Computed values

compound, case, method, remark, NQCC C_Q for ¹⁷O [MHz]
am-InGaZnO4, "O atom (bonded to 1 In and 2 Zn; 2.14 Å from the defect) at interstitial H (charge +1; as a hydroxyl; nearest metals Zn at 2.5 Å, Ga at 2.5 Å, In at 2.6 Å, Zn at 2.6 Å and In at 2.9 Å)", LAK on r2SCAN geometries, such values missed their lab check; a learned potential made the glass; includes a lasting rearrangement of the glass, 4.39